Calculated properties

| Crystal | System | Method | Remark | Result |
|---|---|---|---|---|
| gas-phase reaction TiCp(OMe)3 + H2 → TiH(OMe)3 + CpH | - | PBE0-D3(BJ) | not checked against measurements | ΔH_rxn at 298 K 133.4 kJ mol⁻¹; molar reaction entropy Δ_rS_m at 298 K and 1 bar 71 J/(mol K) |
| gas-phase reaction SiH2Br2 → SiBr2 + H2 | - | ωB97M-V//PBE0-D3(BJ) | - | ΔH_rxn at 298 K 135.8 kJ mol⁻¹; ΔGr at 298 K and 1 bar 98 kJ mol⁻¹; ΔGr at 500 K and 1 bar 72 kJ mol⁻¹; ΔGr at 700 K and 1 bar 46 kJ mol⁻¹ |
| gas-phase ligand-exchange reaction Zn(CH3)2 + Si2H6 → ZnH(CH3) + CH3SiH2SiH3 | - | PBE0-D3(BJ)//ωB97X-D3(BJ) | not checked against measurements | ΔrH(298 K) -12.6 kJ mol⁻¹ |
| gas-phase reaction SiH3N(C(CH3)(NCH3))(CH3) → SiHN(C(CH3)(NCH3))(CH3) + H2 | - | ωB97M(2)//PBE0-D3(BJ) | not checked against measurements | ΔrH(298 K) 117.6 kJ mol⁻¹ |
| the gas-phase oxidative addition Ru(cod)(CO)2 + NH3 → RuH(NH2)(cod)(CO)2 | cod: 1,5-cyclooctadiene | r2SCAN-D4//ωB97X-D3(BJ) | the same calculation in ωB97M-V missed its lab check on transition metals' reaction enthalpies | ΔrH(298 K) 6.0 kJ mol⁻¹ |
| gas-phase reaction CoCp(CO) + C6H5OH → CoH(OC6H5)Cp(CO) | second reactant: a molecular model of a phenolic hydroxyl; surface modeled: an oxidised carbon mask, or a resist | PW6B95-D3(BJ)//ωB97X-D3(BJ) | not checked against measurements | ΔrH(298 K) 34.4 kJ mol⁻¹ |
| gas-phase reaction Rh(OAc)3 + NH3 → Rh(NH2)(OAc)2 + AcOH | - | CCSD(T)//PBE0-D3(BJ) | not checked against measurements | ΔH_rxn at 298 K 98.2 kJ mol⁻¹ |
| gas-phase reaction ZrEt4 → ZrHEt3 + C2H4 | - | PBE0-D3(BJ) | not checked against measurements | ΔH_rxn at 298 K 127.8 kJ mol⁻¹; molar reaction entropy Δ_rS_m at 298 K and 1 bar 126 J/(mol K) |
| gas-phase oxidative addition of H2O to PtCl2(CO) to form PtH(OH)Cl2(CO) | - | PBE0-D3(BJ)//ωB97X-D3(BJ) | the same calculation in ωB97M-V missed its lab check on transition metals' reaction enthalpies | ΔrH(298 K) 53.7 kJ mol⁻¹ |
| the gas-phase reaction HfF4 + H2S → HfF3(SH) + HF | - | ωB97M(2)//PBE0-D3(BJ) | not checked against measurements | ΔH_rxn at 298 K 88.4 kJ mol⁻¹ |
| the gas-phase reaction Pb(OMe)4 → PbH(OMe)3 + HCHO | - | ωB97M(2)//PBE0-D3(BJ) | not checked against measurements | ΔH_rxn at 298 K 54.8 kJ mol⁻¹ |
| gas-phase reaction Al(CH3CH(CH2)CH3)2(Me-amd) → Al(CH3CH(CH2)CH3)(Me-amd) + CH3CH(CH2)CH3 | Me-amd: N,N'-dimethylacetamidinate | rev-vdW-DF2//PBE0-D3(BJ) | not checked against measurements | ΔrH(298 K) 316.6 kJ mol⁻¹ |